DFT-PBEsol predicts that monoclinic GaBP2 in Cm, #8 has a theoretical Vickers hardness (Hv, empirical model) of 13.01 GPa, a speed of sound (longitudinal, polycrystalline) of 7.776 km s⁻¹, a transverse acoustic velocity vT in polycrystalline form of 4.722 km s⁻¹ and a Debye temperature ΘD from the average sound velocity of 625.5 K. DFT-HSE06 predicts that orthorhombic ordered Ga0.25Al0.75Sb0.75As0.25 in Pmm2, #25 has a theoretical Vickers hardness (Hv, empirical model) of 5.347 GPa, a speed of sound (longitudinal, polycrystalline) of 4.889 km s⁻¹, a transverse acoustic velocity vT in polycrystalline form of 2.824 km s⁻¹ and a Debye temperature ΘD from the average sound velocity of 308.8 K. DFT-PBEsol gives monoclinic GaAlB2AsP3 in Pm, #6 a theoretical Vickers hardness (Hv, empirical model) of 10.95 GPa, a speed of sound (longitudinal, polycrystalline) of 7.445 km s⁻¹, a transverse acoustic velocity vT in polycrystalline form of 4.460 km s⁻¹ and a Debye temperature ΘD from the average sound velocity of 579.5 K. DFT-PBEsol gives trigonal AlB7P8 in P3m1, #156 a theoretical Vickers hardness (Hv, empirical model) of 19.16 GPa, a speed of sound (longitudinal, polycrystalline) of 10.52 km s⁻¹, a transverse acoustic velocity vT in polycrystalline form of 6.626 km s⁻¹ and a Debye temperature ΘD from the average sound velocity of 933.5 K.